According to r²SCAN+rVV10, Ge on Te's site in zinc-blende CdTe (F-43m) has a Bader charge on Ge for defect charge state q = +2 of 0.15 e and a Bader charge on Ge for defect charge state q = -2 of -0.44 e.